Computed values

Formula	Space group	Theory	net magnetic moment μ [μB per atom]
BaNiHfS3	No. 11	r²SCAN	0.01